crystal & symmetry & system & theory & result \\
\hline
(11$\bar{2}$0) VMoC surface & #156 & d$_{slab}$ = 5.9 Å & r²SCAN & work function 3.92 eV \\
(11$\bar{2}$0) LiBa$_{2}$AgP$_{2}$ surface & #187 & d$_{slab}$ = 4.4 Å & HSE06 & electron affinity 1.70 eV \\